Simulation summary

1. VNiP2S6 (C2): r2SCAN+rVV10 (remark: doubtful) electron effective mass m* 1.51 m_0